Computed values

We ran r2SCAN meta-GGA on MnPt6Sb (Fm-3m) and found that its formation energy per atom is -0.35 eV atom⁻¹. We ran r2SCAN meta-GGA on MgB (R-3m) and found that its formation energy per atom is -0.13 eV atom⁻¹. When Ti3IrN (Imma, #74) is calculated with DFT (PBEsol), the formation energy per atom is -1.24 eV atom⁻¹. When LaGe3 (R-3m, #166) is calculated with r2SCAN+rVV10, the formation energy per atom is -0.51 eV atom⁻¹. We ran r2SCAN meta-GGA on MgZr5Al3 (P63/mcm) and found that its formation energy per atom is -0.39 eV atom⁻¹. We ran r2SCAN+rVV10 on Cs4CaI6 (R-3c, #167) and found that its formation energy per atom is -1.82 eV atom⁻¹. When columbite-type NiV2O6 is calculated with r2SCAN+U+rVV10, the formation energy per atom is -2.10 eV atom⁻¹. When Sc3Zn3N (Fd-3m, #227) is calculated with r2SCAN meta-GGA, the formation energy per atom is -0.92 eV atom⁻¹. We ran HSE06 hybrid DFT on Bi3InTa4O16 (P2) and found that its formation energy per atom is -2.25 eV atom⁻¹. We ran r2SCAN+rVV10 on CaIrBe (P4/nmm, #129) and found that its formation energy per atom is -0.46 eV atom⁻¹. When ScTaC (P-3m1, #164) is calculated with r2SCAN meta-GGA, the formation energy per atom is -0.63 eV atom⁻¹. We ran r2SCAN meta-GGA on ordered LaTe0.75S0.25 (R-3m, #166) and found that its formation energy per atom is -1.97 eV atom⁻¹.